Crystal, Space group, System, Theory, Remark, Result
Pd₂Co₇Sn₃, P3m1, -, rSCAN, doubtful: it includes the strain energy of another functional's geometry, formation energy 0.04 eV/atom
TiCl2, P-3m1, at 0.5 GPa, DFT (LDA), -, density of states within about 0.2 eV of the Fermi level 0.664 states/eV per atom; largest spin moment on one atom 0.000 μB
ordered VS₁.₅Se₀.₅, P-6m2, "P-6m2-ordered, unlike-pair fraction 15%", PBE+D3(BJ), -, net magnetic moment 0.25 μB/atom
SnBiInTe₄, -, freestanding sheet, DFT (LDA), doubtful, electron affinity 4.69 eV
hexagonal molybdenum ditelluride, -, "+4.5% biaxial strain parallel to (0001), zero out-of-plane strain", rev-vdW-DF2, -, "energy relative to the unstrained cell 45.12 meV/atom; mean in-plane stress, positive in tension 5.892 GPa"
Y₆InGaC₂, Fm-3m, -, DFT-PBEsol, -, bulk modulus 84 GPa
CuSnO₂, P4mm, -, DFT (r2SCAN), -, density of states within about 0.2 eV of the Fermi level 0.375 states/eV per atom; mean Fermi velocity 3.779 10⁵ m/s
Mg₂PdAg, P4/mmm, "+3.6% biaxial strain parallel to (110), zero out-of-plane strain", DFT-PBE, -, "density of states within about 0.2 eV of the Fermi level 0.363 states/eV per atom; mean Fermi velocity 9.478 10⁵ m/s; energy relative to the unstrained cell 21.27 meV/atom; mean in-plane stress, positive in tension 4.997 GPa"
antimony triiodide, -, freestanding sheet, DFT-PBEsol, without LO-TO splitting, highest zone-center phonon frequency 181 cm-1
ordered Ge₁.₅Si₁.₅N₄, C2, +3.6% uniaxial deformation along [100], DFT-PBE, doubtful, hole mass (harmonic mean over directions) 1.436 m_e; energy relative to the unstrained cell 14.02 meV/atom
CoRu, R-3m, keeping the CoFe lattice, WC, -, density of states within about 0.2 eV of the Fermi level 1.139 states/eV per atom; mean Fermi velocity 4.747 10⁵ m/s; largest spin moment on one atom 0.000 μB
Cs₂PbMgBr₆, Pmm2, -, SevenNet-l3i5 (machine-learned potential), -, lowest optical phonon at the zone centre (negative if imaginary) -106.5 cm⁻¹
ScTiAl2O6, P-3m1, -, rSCAN, doubtful: it includes the strain energy of another functional's geometry, formation energy -3.43 eV/atom
Sc4IrPtGa2, R-3m, "+1.6% biaxial strain in the (0001) plane, other dimensions held", DFT-PBE, -, density of states within about 0.2 eV of the Fermi level 0.493 states/eV per atom
Sr3Hf2NbO9, P4/mmm, -, DFT-PBE, doubtful, density of states within about 0.4 eV of the Fermi level 0.155 states/eV per atom
ordered Si₀.₅Ge₀.₅O₂, P2₁, -3% equibiaxial strain in (001), RPBE, doubtful, hole mass (harmonic mean over directions) 3.402 m_e